AM05 predicts that NaLiLu2O4 (I-4m2) has a hole conductivity effective mass (directional harmonic mean) of 0.852 m₀.
PBE0 predicts that CuPt-ordered In$_2$PAs (R3m) (uniaxial strain ε = +0.5% along [0001]) has a theoretical direct band gap of 1.216 eV.